Simulation summary

| Crystal | Symmetry | System | Theory | Remark | Result |
|---|---|---|---|---|---|
| cubic ZrN | Fm-3m | free-standing 0.23 nm thick (100) film, 1 atom thick, at 300 K, current in the [011] direction | r2SCAN | not checked against measurements; magnetic here, unlike the bulk, perhaps spuriously; functionals differ widely on its moments; another spin state competes | ballistic conductance per width (Fermi level shifted by -0.2 eV) 2.09 G₀/nm; ballistic conductance per width (Fermi level shifted by -0.1 eV) 2.02 G₀/nm; ballistic conductance per width (Fermi level shifted by +0.1 eV) 2.34 G₀/nm; ballistic conductance per width (Fermi level shifted by +0.2 eV) 2.42 G₀/nm |
| trigonal Pd2Al3 | P-3m1 | free-standing 3 nm thick (10-10) film, thickness 25 atomic layers, two Al-terminated surfaces, T = 300 K, I ∥ [0001] | RPBE on rescaled r2SCAN geometries | not checked against measurements | ballistic conductance per width (Fermi level shifted by -0.2 eV) 14.7 G₀/nm; ballistic conductance per width (Fermi level shifted by -0.1 eV) 13.6 G₀/nm; ballistic conductance per width (Fermi level shifted by +0.1 eV) 13.5 G₀/nm; ballistic conductance per width (Fermi level shifted by +0.2 eV) 13.6 G₀/nm |
| TiSi2 | Cmcm | free-standing 4.96 nm thick (010) film, 36 atomic layers, both faces Si-terminated and cut 1.99 Å above the next Ti layer, 300 K, current along [001] | PBEsol on rescaled r2SCAN geometries | not checked against measurements | ballistic conductance per width 26.0 G₀/nm; ballistic conductance per cross-sectional area 0.409 ×10¹⁵ S/m²; ratio to the bulk's ballistic conductance per area 1.07; ratio to the bulk's conductivity (at the same constant relaxation time) 0.954 |
| NbAs | I41md | free-standing 1.13 nm thick (112) film, 10 atomic layers, unlike faces with the top one Nb-terminated, with 3.2 H atoms/nm² adsorbed in an ordered layer on the top face, 300 K, current along [1-10] | PBEsol + non-self-consistent spin-orbit coupling on rescaled r2SCAN geometries | not checked against measurements; functionals differ widely on its moments | ballistic conductance per width (Fermi level shifted by -0.2 eV) 1.81 G₀/nm; ballistic conductance per width (Fermi level shifted by -0.1 eV) 2.63 G₀/nm; ballistic conductance per width (Fermi level shifted by +0.1 eV) 3.32 G₀/nm; ballistic conductance per width (Fermi level shifted by +0.2 eV) 2.32 G₀/nm |
| cubic Pt | Fm-3m | free-standing 0.68 nm thick (111) film, slab of 3 atomic layers, ordered H adlayer (7.5 atoms/nm²) on the top surface, 300 K, transport along [10-1] | RPBE on rescaled PBEsol geometries | not checked against measurements | ballistic conductance per width 12.6 G₀/nm; ballistic conductance per cross-sectional area 1.41 ×10¹⁵ S/m²; ratio to the bulk's ballistic conductance per area 0.703; ratio to the bulk's conductivity (at the same constant relaxation time) 0.528; ratio to the clean film's ballistic conductance (along the same crystal direction) 0.781 |
| TaC | Fm-3m | free-standing 1.16 nm thick (111) film, 9 atomic layers, both faces Ta-terminated, 300 K, current along [1-21] | r2SCAN | not checked against measurements | ballistic conductance per width 6.48 G₀/nm; ballistic conductance per cross-sectional area 0.432 ×10¹⁵ S/m²; ratio to the bulk's ballistic conductance per area 0.391; ratio to the bulk's conductivity (at the same constant relaxation time) 0.173 |
| trigonal Pt2Al3 | P-3m1 | free-standing 1.48 nm thick (01-12) film, at 300 K, for charge transport in the [2-1-10] direction in a slab of 21 atomic planes | PBEsol + non-self-consistent spin-orbit coupling on rescaled r2SCAN geometries | not checked against measurements | ballistic conductance per width 9.47 G₀/nm; ballistic conductance per cross-sectional area 0.497 ×10¹⁵ S/m²; ratio to the bulk's ballistic conductance per area 1.04; ratio to the bulk's conductivity (at the same constant relaxation time) 0.664 |
| tetragonal Pt2Si | I4/mmm | free-standing 1.43 nm thick (112) film, at 300 K, for charge transport in the [1-10] direction in a slab of 7 atomic planes | RPBE on rescaled r2SCAN geometries | not checked against measurements | ballistic conductance per width 7.38 G₀/nm; ballistic conductance per cross-sectional area 0.396 ×10¹⁵ S/m²; ratio to the bulk's ballistic conductance per area 0.743; ratio to the bulk's conductivity (at the same constant relaxation time) 0.473 |
| tetragonal MoSi2 | I4/mmm | free-standing 2.94 nm thick (110) film, slab of 13 atomic layers, ordered N adlayer (5.6 atoms/nm²) on the top surface, 300 K, transport along [1-1-1] | PBEsol on rescaled r2SCAN geometries | not checked against measurements | ballistic conductance per width (Fermi level shifted by -0.2 eV) 6.01 G₀/nm; ballistic conductance per width (Fermi level shifted by -0.1 eV) 6.01 G₀/nm; ballistic conductance per width (Fermi level shifted by +0.1 eV) 8.28 G₀/nm; ballistic conductance per width (Fermi level shifted by +0.2 eV) 8.61 G₀/nm |